DFT results

1. Ge₅C in I4̄m2: r2SCAN mean atomic volume 19 A^3/atom
2. MoSiSb in P4/nmm: PBEsol lowest zone-centre optic mode frequency (negative when imaginary) 105.7 cm^-1
3. MgRhCuGa in Pmmm: r2SCAN E_f -0.4 eV atom⁻¹
4. Na2Li3InO4 in C2: PBEsol E_f -1.6 eV atom⁻¹